Computed values

1. TiHfCN [R3m], (11-20) surface, 6.3 Å film: GGA-PBEsol work function 3.5 eV
2. ordered Ta0.5Nb0.5N [Amm2], (100) slab, 10.3-Å-thick slab: SCAN work function 4.5 eV